Simulation summary

We ran ωB97X-D3(BJ) on the transition state of the gas-phase protolysis Si(CH3)2(N(CH3)2)(OH) + H2O → Si(CH3)(N(CH3)2)(OH)2 + CH4 (singlet path) and found that its magnitude of ν_imag is 1287 cm^-1, its internuclear distance R(Si–H) of the additional bond between the two reactant fragments is 1.86 angstrom, its Mayer bond order of the extra silicon–hydrogen bond connecting the two reactant fragments is 0.14 and its net charge of the first reactant fragment from Hirshfeld population analysis is 0.00 e.

When TS(Mo(CH₂CHCHCH₂)₂ + NH₃ → MoH(CH₂CHCHCH₂)₂(NH₂), gas-phase oxidative addition) (triplet path) is calculated with ωB97X-D3(BJ), the magnitude of ν_imag is 853 cm^-1, the net charge of the first reactant fragment from Hirshfeld population analysis is 0.02 e and the integrated spin density on the atoms of reactant 1 is 1.39.

When the transition state of the gas-phase abstraction reaction between SiH₂Cl₂ and GeH₃ to give SiH₂Cl and GeH₃Cl (doublet path) is calculated with ωB97X-D3(BJ), the magnitude of ν_imag is 119 cm^-1, the internuclear distance R(Si–Ge) of the additional bond between the two reactant fragments is 2.59 angstrom, the Mayer bond order of the extra silicon–germanium bond connecting the two reactant fragments is 0.54, the net charge of the first reactant fragment from Hirshfeld population analysis is -0.14 e and the integrated spin density on the atoms of reactant 1 is 0.70.

We ran B3LYP-D4/C-PCM on the first transition state in the aqueous cleavage of the Ga-O bond of Ga(OH)2(H2O)-OIn(OH)2(H2O) (a cluster model of an oxide of In, Ga, Zn or Sn, such as IGZO or ITO) by H2O2 (keeping its O-O bond) (3 further explicit waters, etchant at 1 mol/L, a path on which the metal first binds the new group; at this point: Ga-O forms and H transfer) and found that its magnitude of the imaginary frequency ν‡ is 555 cm^-1.

We ran ωB97X-D3(BJ) on the transition state of the gas-phase protolysis Ir(acac)(CO)2 + CH3SH → Ir(CH3S)(CO)2 + Hacac (singlet path; Hacac: acetylacetone (enol), acac: acetylacetonate) and found that its magnitude of ν_imag is 847 cm^-1 and its net charge of the first reactant fragment from Hirshfeld population analysis is -0.11 e.

We ran ωB97X-D3(BJ) on TS(IrCl(CO)₃ + CH₃CH₂I → Ir(C₂H₅)ClI(CO)₃, gas-phase oxidative addition) (singlet path) and found that its magnitude of ν_imag is 482 cm^-1 and its net charge of the first reactant fragment from Hirshfeld population analysis is -0.08 e.

When TS3, aqueous Br₂ oxidation of Ga-As in Ga(OH)₂(H₂O)-AsH₂ (GaAs cluster model) (3 further explicit waters, etchant at 1 mol/L, multistep oxidation; at this point: Ga-Br forms, Ga-As breaks and As-Br breaks) is calculated with B3LYP-D4/C-PCM, the magnitude of the imaginary frequency ν‡ is 51 cm^-1.

We ran ωB97X-D3(BJ) on the activated complex through which SiH₃N(CH₃)₂ and TiCl₄ exchange ligands in the gas phase to form SiH₂ClN(CH₃)₂ and TiHCl₃ (singlet path) and found that its magnitude of ν_imag is 232 cm^-1, its internuclear distance R(N–Ti) of the additional bond between the two reactant fragments is 2.28 angstrom, its Mayer bond order of the extra nitrogen–titanium bond connecting the two reactant fragments is 0.39, its internuclear distance R(Si–Ti) of the additional bond between the two reactant fragments is 2.72 angstrom, its Mayer bond order of the extra silicon–titanium bond connecting the two reactant fragments is 0.29 and its net charge of the first reactant fragment from Hirshfeld population analysis is 0.17 e.

We ran ωB97X-D3(BJ) on the transition state of the gas-phase protolysis AlHCl2 + H2 → AlH2Cl + HCl (singlet path) and found that its magnitude of ν_imag is 708 cm^-1, its internuclear distance R(Al–H) of the additional bond between the two reactant fragments is 1.96 angstrom, its Mayer bond order of the extra aluminum–hydrogen bond connecting the two reactant fragments is 0.15 and its net charge of the first reactant fragment from Hirshfeld population analysis is 0.01 e.

We ran ωB97X-D3(BJ) on the transition state of the gas-phase protolysis MgCp2 + N2H4 → Mg(NH2NH)Cp + CpH (singlet path) and found that its magnitude of ν_imag is 572 cm^-1 and its net charge of the first reactant fragment from Hirshfeld population analysis is 0.10 e.

When the transition state of the gas-phase protolysis Rh(CH2CHCHCH2)Cp + CH3OH → Rh(CH2CHCHCH2)(CH3O) + CpH (singlet path) is calculated with ωB97X-D3(BJ), the magnitude of ν_imag is 1117 cm^-1 and the net charge of the first reactant fragment from Hirshfeld population analysis is 0.09 e.

We ran ωB97X-D3(BJ) on the transition state of the gas-phase protolysis Pt(CH3)Cp(OH)2 + H2O → PtCp(OH)3 + CH4 (singlet path) and found that its magnitude of ν_imag is 1280 cm^-1 and its net charge of the first reactant fragment from Hirshfeld population analysis is 0.09 e.

When the transition state of the gas-phase reaction Hf(MeCp)2(CH3)2 + HOSiH2OSiH2OH → Hf(OSiH2OSiH2OH)(MeCp)2(CH3) + CH4 (singlet path, step 2 of 2; path: direct proton transfer from the second OH; second reactant: a molecular model of a pair of neighbouring silanols; surface modeled: silica) is calculated with ωB97X-D3(BJ), the magnitude of ν_imag is 711 cm^-1, the internuclear distance R(Hf–O) of the additional bond between the two reactant fragments is 2.28 angstrom, the Mayer bond order of the extra hafnium–oxygen bond connecting the two reactant fragments is 0.43 and the net charge of the first reactant fragment from Hirshfeld population analysis is 0.27 e.

We ran ωB97X-D3(BJ) on the transition state of the gas-phase protolysis Ru(MeCp)2 + CH3OH → Ru(CH3O)(MeCp) + MeCpH (singlet path; MeCpH: 1-methylcyclopentadiene) and found that its magnitude of ν_imag is 1106 cm^-1 and its net charge of the first reactant fragment from Hirshfeld population analysis is 0.16 e.

When the transition state of the gas-phase ligand exchange Co(tmeda)Cl2 + SiH2I2 → Co(tmeda)ClI + SiH2ClI (quartet path; tmeda: tetramethylethylenediamine) is calculated with ωB97X-D3(BJ), the magnitude of ν_imag is 99 cm^-1, the net charge of the first reactant fragment from Hirshfeld population analysis is 0.17 e and the integrated spin density on the atoms of reactant 1 is 2.93.

We ran ωB97X-D3(BJ) on the transition state of the gas-phase abstraction reaction between Ti(CH₃)Cl₃ and SiH₃ to give Ti(CH₃)Cl₂ and SiH₃Cl (doublet path) and found that its magnitude of ν_imag is 62 cm^-1, its internuclear distance R(Ti–Si) of the additional bond between the two reactant fragments is 2.75 angstrom, its Mayer bond order of the extra titanium–silicon bond connecting the two reactant fragments is 0.48, its net charge of the first reactant fragment from Hirshfeld population analysis is -0.10 e and its integrated spin density on the atoms of reactant 1 is 0.55.

We ran ωB97X-D3(BJ) on the transition state for the protolysis reaction HfI₄ + (CH₃)₃CNH₂ → Hf((CH₃)₃CNH)I3 + HI in the gas phase (singlet path) and found that its magnitude of ν_imag is 82 cm^-1 and its net charge of the first reactant fragment from Hirshfeld population analysis is -0.03 e.

When the transition state of the gas-phase protolysis MoH2(EtCp)2 + HCOOH → MoH(EtCp)2(HCOO) + H2 (singlet path) is calculated with ωB97X-D3(BJ), the magnitude of ν_imag is 541 cm^-1, the internuclear distance R(Mo–H) of the additional bond between the two reactant fragments is 2.38 angstrom, the Mayer bond order of the extra molybdenum–hydrogen bond connecting the two reactant fragments is 0.16 and the net charge of the first reactant fragment from Hirshfeld population analysis is 0.55 e.

We ran ωB97X-D3(BJ) on the transition state of the gas-phase oxidative addition Pt(CH3)2(cod) + HBr → PtH(CH3)2(cod)Br (singlet path; cod: 1,5-cyclooctadiene) and found that its magnitude of ν_imag is 417 cm^-1 and its net charge of the first reactant fragment from Hirshfeld population analysis is 0.20 e.

When the transition state of the gas-phase oxidative addition Ir(Me-amd)(CO)2 + HI → IrH(Me-amd)I(CO)2 (singlet path; Me-amd: N,N'-dimethylacetamidinate) is calculated with ωB97X-D3(BJ), the magnitude of ν_imag is 171 cm^-1 and the net charge of the first reactant fragment from Hirshfeld population analysis is 0.23 e.

When the transition state of the gas-phase protolysis Ru(CH3)Cp(CO)2 + CH3OH → Ru(CH3O)Cp(CO)2 + CH4 (singlet path, step 1 of 2) is calculated with ωB97X-D3(BJ), the magnitude of ν_imag is 1288 cm^-1, the internuclear distance R(C–O) of the additional bond between the two reactant fragments is 1.59 angstrom, the Mayer bond order of the extra carbon–oxygen bond connecting the two reactant fragments is 0.54 and the net charge of the first reactant fragment from Hirshfeld population analysis is -0.13 e.

When the transition state of the gas-phase reaction HfCpCl3 + Si(OCH3)(OSiH3)3 → Hf(CH3O)Cl3 + Si(OSiH3)3(cyclo[CHCHCHCHCH]) (singlet path; second reactant: a molecular model of a methoxy group; surface modeled: silica) is calculated with ωB97X-D3(BJ) (remark: another of the model's groups binds in the highest saddle, which may lie too low), the magnitude of ν_imag is 120 cm^-1, the Mayer bond order of the extra hafnium–oxygen bond connecting the two reactant fragments is 0.30, the internuclear distance R(C–Si) of the additional bond between the two reactant fragments is 2.67 angstrom, the Mayer bond order of the extra carbon–silicon bond connecting the two reactant fragments is 0.23 and the net charge of the first reactant fragment from Hirshfeld population analysis is -0.20 e.

When the TS of water-induced Y–O bond cleavage in Y(OH)F(H₂O)–OY(OH)₂(H₂O), an Y₂O₃ cluster model, in aqueous solution (3 further explicit waters, in pure water, hydrolysis; at this point: Y-O breaks) is calculated with B3LYP-D4/C-PCM, the magnitude of the imaginary frequency ν‡ is 120 cm^-1.

We ran ωB97X-D3(BJ) on the activated complex through which InH₂Cl and SiH₄ exchange ligands in the gas phase to form InH₃ and SiH₃Cl (singlet path) and found that its magnitude of ν_imag is 342 cm^-1, its internuclear distance R(In–Si) of the additional bond between the two reactant fragments is 3.13 angstrom, its Mayer bond order of the extra indium–silicon bond connecting the two reactant fragments is 0.17 and its net charge of the first reactant fragment from Hirshfeld population analysis is 0.07 e.

When the transition state of the gas-phase protolysis ZrCl3I + HI → ZrCl2I2 + HCl (singlet path) is calculated with ωB97X-D3(BJ), the magnitude of ν_imag is 472 cm^-1 and the net charge of the first reactant fragment from Hirshfeld population analysis is -0.06 e.

When the transition state of the gas-phase abstraction Co(EtCp)2 + OH → Co(cyclo[C(CHCH3)CHCHCHCH])(EtCp) + H2O (triplet path) is calculated with ωB97X-D3(BJ), the magnitude of ν_imag is 1326 cm^-1, the internuclear distance R(Co–O) of the additional bond between the two reactant fragments is 1.89 angstrom, the Mayer bond order of the extra cobalt–oxygen bond connecting the two reactant fragments is 0.59, the net charge of the first reactant fragment from Hirshfeld population analysis is 0.12 e and the integrated spin density on the atoms of reactant 1 is 1.93.

We ran ωB97X-D3(BJ) on the IrCl₃ + N₂H₄ → Ir(NH₂NH)Cl₂ + HCl TS (protolysis, gas phase) (triplet path, step 2 of 2) and found that its magnitude of ν_imag is 248 cm^-1, its internuclear distance R(Cl–H) of the additional bond between the two reactant fragments is 2.19 angstrom, its Mayer bond order of the extra chlorine–hydrogen bond connecting the two reactant fragments is 0.17, its net charge of the first reactant fragment from Hirshfeld population analysis is -0.44 e and its integrated spin density on the atoms of reactant 1 is 1.95.

When the transition state of the gas-phase protolysis Sc(Me-amd)Cp2 + N2H4 → Sc(Me-amd)(NH2NH)Cp + CpH (singlet path; Me-amd: N,N'-dimethylacetamidinate) is calculated with ωB97X-D3(BJ), the magnitude of ν_imag is 1002 cm^-1 and the net charge of the first reactant fragment from Hirshfeld population analysis is -0.07 e.

When the transition state of the gas-phase ligand exchange MoHCp(CO)3 + SiH2Cl2 → MoCpCl(CO)3 + SiH3Cl (singlet path) is calculated with ωB97X-D3(BJ), the magnitude of ν_imag is 168 cm^-1, the internuclear distance R(Mo–Si) of the additional bond between the two reactant fragments is 3.25 angstrom, the Mayer bond order of the extra molybdenum–silicon bond connecting the two reactant fragments is 0.16 and the net charge of the first reactant fragment from Hirshfeld population analysis is 0.42 e.

When the transition state of the gas-phase silylation Pt(acac)2 + SiH2Cl2 → Pt(SiHCl2)(acac) + Hacac (singlet path, step 1 of 2; Hacac: acetylacetone (enol), acac: acetylacetonate) is calculated with ωB97X-D3(BJ), the magnitude of ν_imag is 228 cm^-1, the internuclear distance R(Pt–H) of the additional bond between the two reactant fragments is 1.87 angstrom, the Mayer bond order of the extra platinum–hydrogen bond connecting the two reactant fragments is 0.23 and the net charge of the first reactant fragment from Hirshfeld population analysis is 0.12 e.

We ran ωB97X-D3(BJ) on the transition state of the gas-phase protolysis Pt(CH2CHCH2)2 + CH3SH → Pt(CH2CHCH2)(CH3S) + CH3CHCH2 (singlet path) and found that its magnitude of ν_imag is 1162 cm^-1 and its net charge of the first reactant fragment from Hirshfeld population analysis is 0.01 e.

We ran ωB97X-D3(BJ) on the transition state of the gas-phase protolysis InCp + CH3CH2OH → In(CH3CH2O) + CpH (singlet path) and found that its magnitude of ν_imag is 1029 cm^-1 and its net charge of the first reactant fragment from Hirshfeld population analysis is 0.12 e.